compound  symmetry  system  method  mean density of states in a window of roughly ±0.4 eV centred on EF [states/eV per atom]
orthorhombic Ti3InO  Cmcm  neutral titanium-on-indium antisite, 30-atom simulation cell  DFT-PBEsol  0.738
orthorhombic La3Pt2Cu2Ge4  Immm  neutral interstitial lanthanum, 33-atom simulation cell  r2SCAN+SOC  0.494